DFT results

Al(C2H5)3Cl* → Al(C2H5)2Cl* + C2H5* on Al-terminated θ-CuAl2(001) by RPBE//rev-vdW-DF2 (remark: this method puts whole depositions too far uphill) => reaction energy relative to isolated adsorbed species, without coadsorbate interactions -0.50 eV